Calculated properties

AlMe3 adsorbed on β-Si3N4(0001) with 6.0 Cl and 6.0 NH per nm² (coverage 0.67 per nm², intact) was studied in RPBE-D3//r²SCAN+rVV10 (remark: not checked against measurements; at best metastable, as a reacted form is lower in r2SCAN+rVV10), where its ΔE_ads relative to ½ Al2(CH3)6(g) equals 0.07 eV.
Within HSE06 on r²SCAN geometries, a Zn atom (bonded to 4 O; 2.68 Å from the defect) at an O vacancy holding two H (charge +2; as one H on metal and a hydroxyl; the missing O was bonded to 2 In and 1 Zn; nearest metals In at 2.1 Å, In at 2.1 Å, Zn at 2.6 Å, Zn at 3.6 Å and Zn at 3.6 Å) in amorphous InGaZnO₄ with a low mass density of 5.53 g cm⁻³ (remark: such values missed their lab check; a learned potential made the glass) is found to have a QCC C_Q for Zn-67 of 27.5 MHz.
Within PBEsol + non-self-consistent spin-orbit coupling on rescaled r²SCAN geometries, a free-standing 1.73 nm diameter [111] nanowire of Ta in Im-3m (37 atoms per repeat, 300 K, current along the wire) (remark: not checked against measurements; functionals differ widely on its moments; its moments gain little, and may vanish with more k-points; the k-mesh may miscount a channel) is found to have a ballistic Landauer conductance of 20.2 G₀, a ballistic conductance normalised to cross-sectional area of 0.681 ×10¹⁵ S/m², a ballistic G/A as a fraction of the bulk value of 0.375 and a conductivity normalised by its bulk value at the same constant τ of 0.189.
the decomposition of surface-bound SiHBr₃ to surface-bound SiBr₃ and hydrogen adatom on Mo(321) was studied in harmonic transition-state theory on rev-vdW-DF2 (remark: this method missed its lab check on barriers; it probably has a faster way to split; only an estimate, as no saddle converged; a reactant or product has no intact minimum), where its common logarithm of the rate constant of the back reaction in s⁻¹ per site, at 300 °C and unit coverages equals -3.3.
Within r²SCAN+rVV10, w-Ga₀.₇₅Sc₀.₂₅N:La with La at 12.5% of cation sites (stress-free, one quasi-random Ga30Sc12La6N48 cell) (remark: not checked against measurements) is found to have a √(C_33^D/ρ) of 6.51 km s⁻¹.
Within HSE06 + Boltzmann transport with a constant mean free path, CaIn in I4/mmm (r2SCAN structure) (remark: not checked against measurements) is found to have a transverse orbital magnetoresistance ratio averaged over three axes for field times mean free path of 100 T nm of 1.5 %, a transverse orbital magnetoresistance ratio averaged over three axes for field times mean free path of 1000 T nm of 33 %, a longitudinal orbital MR (three-axis average, field × mean free path = 100 T nm) of 0.81 % and a longitudinal orbital MR (three-axis average, field × mean free path = 1000 T nm) of 13 %.
Within HSE06 on r²SCAN geometries, an O atom (bonded to 2 In, 1 Ga and 1 Zn; 3.94 Å from the defect) at an O vacancy (charge 0; the missing O was bonded to 4 In; nearest metals In at 1.7 Å, In at 2.1 Å, In at 2.2 Å, In at 2.4 Å and Ga at 3.4 Å) in In-Ga-Zn oxide (amorphous, 3:1:2 metal atomic ratio) (remark: such values missed their lab check; a learned potential made the glass; includes a lasting rearrangement of the glass; the sign means little, as η is near 1) is found to have a NQCC C_Q for ¹⁷O of -3.31 MHz.
Al(acac)(CH₃)₂ on the Rh(111) surface (acac: acetylacetonate) was studied in rev-vdW-DF2 (remark: a bond is so stretched that an adsorbate may be little more than its pieces; some starts fell apart, so it may be short-lived), where its shortest interfacial Al–Rh bond, adsorbate Al to surface Rh equals 2.59 Å, its shortest interfacial C–Rh bond, adsorbate C to surface Rh equals 2.14 Å, its shortest interfacial H–Rh bond, adsorbate H to surface Rh equals 1.82 Å, its shortest interfacial O–Rh bond, adsorbate O to surface Rh equals 2.17 Å, its Al–C bond length in the adsorbate equals 1.96 Å and its C–H bond length in the adsorbate equals 1.18 Å.